Calculated properties

r2SCAN predicts that PbSiO$_4$ in C222$_1$, no. 20 (remark: without LO-TO splitting) has a maximum zone-center phonon frequency (no LO-TO splitting) of 1003 cm⁻¹.